DFT results

1. gas-phase dissociation Zr(NHMe)(OMe)3 → Zr(OMe)3 + NHMe: B2GP-PLYP-D3(BJ)//ωB97X-D3(BJ) (remark: not checked against measurements) dissociation energy at 0 K 3.91 eV